Simulation summary

With r²SCAN+rVV10 + harmonic transition-state theory on rescaled r²SCAN geometries and vibrations, we obtain for O_i diffusion in tetragonal Al1 Ti1 (P4/mmm, tetragonal) (direction of maximum diffusivity, only weakly anisotropic) (remark: not checked against measurements; run without spin, though r2SCAN would give the crystal moments; a lower path may have been missed; reaching this path from the most stable site may cost more) a log10 of the diffusion coefficient in m²/s at 100 °C of -23.9, a log10 of the diffusion coefficient in m²/s at 400 °C of -15.9, a log10 of the diffusion coefficient in m²/s at 800 °C of -12.2, an apparent activation energy of the diffusion coefficient at 400 °C of 1.33 eV and a common logarithm of the diffusion frequency factor D₀ in m²/s at 400 °C of -6.0.
With PBEsol + harmonic transition-state theory on rescaled r²SCAN geometries and vibrations, we obtain for B_i diffusion in tetragonal Al3 Ti1 (I4/mmm, tetragonal) (fast-diffusion direction, parallel to the (001) plane) (remark: not checked against measurements) a log10 of the diffusion coefficient in m²/s at 100 °C of -23.7, a log10 of the diffusion coefficient in m²/s at 400 °C of -15.9, a log10 of the diffusion coefficient in m²/s at 800 °C of -12.3, an apparent activation energy of the diffusion coefficient at 400 °C of 1.29 eV and a common logarithm of the diffusion frequency factor D₀ in m²/s at 400 °C of -6.3.